| Compound | Case | Theory | Remark | W 4f7/2 core-level binding energy relative to EF (calibrated against one experimental peak) [eV] | Tungsten 4f7/2 core-electron binding energy shift (ΔCEBE) from the same level in the substrate [eV] | W 4f7/2 initial-state shift vs. the substrate line [eV] | Final-state relaxation term in BE(W 4f7/2) − BE(substrate W 4f7/2) [eV] |
|---|---|---|---|---|---|---|---|
| clean W(110) surface | surface W atom (bonded to 10 W, and to N of the adsorbate; 0.2 Å above the adsorbate-free surface's top heavy atom; one of 3 alike) beside intact adsorbed Hf(NEtMe)4, at a coverage of 0.67/nm² | r2SCAN ΔSCF on r2SCAN+rVV10 geometries | its lab check passed, but had no case like this | 31.29 | -0.10 | 0.03 | -0.13 |